First-principles data

With r2SCAN+rVV10, we obtain for BaSiH2 (Pnma) an enthalpy of formation of -0.47 eV/atom.

Calculations on RbAlSb2 (Cm) with r2SCAN+rVV10 yield a volume per atom of 36.4 Å^3/atom.

With r2SCAN+U, we obtain for VMoF5 (C2/c) a maximum altermagnetic splitting ΔE_max of 0.09 eV, a mean altermagnetic band splitting of 0.020 eV and a stabilization energy of the best altermagnetic state over the best non-altermagnetic state of 1.6 meV per magnetic atom.

Calculations on CsTlBaTe3 (Cmcm) with r2SCAN meta-GGA yield a volume per atom of 46.1 Å^3/atom.

With r2SCAN meta-GGA, we obtain for MgFe2Cr3O8 (R-3m) a volume per atom of 10.3 Å^3/atom.

With r2SCAN meta-GGA, we obtain for Ba2EuMoO6 (Fm-3m) a maximum on-site magnetic moment of 6.27 μ_B, a magnetization of 0.53 T and an energy gain of the FM state over the most stable alternative spin configuration of 30 meV per magnetic atom.

With DFT (PBE), we obtain for FeZn11Ga2 (C2/m) a volume per atom of 15.1 Å^3/atom.

With r2SCAN meta-GGA, we obtain for RbCdAs (P-6m2) a ρ of 4.63 g/cc, an energy above the convex hull of competing phases of 20 meV/atom and an atomization energy per atom of 2.08 eV/atom.

Calculations on Mg3TeS2 (Cc) with r2SCAN+rVV10 yield a magnetic moment per atom of 0.00 Bohr magnetons per atom.

Calculations on TlLu2SCl5 (P2/c) (without spin polarization) with DFT (PBE) yield an enthalpy of formation of -1.97 eV/atom.

With r2SCAN+U+rVV10, we obtain for Na3CrCl5 (Cmmm) a maximum on-site magnetic moment of 3.36 μ_B, a magnetization of 0.00 T and an energy gain of the FM state over the most stable alternative spin configuration of -112 meV per magnetic atom.

With r2SCAN meta-GGA, we obtain for LiMn2F6 (C2/c) a ρ of 3.80 g/cc and an atomization energy per atom of 4.43 eV/atom.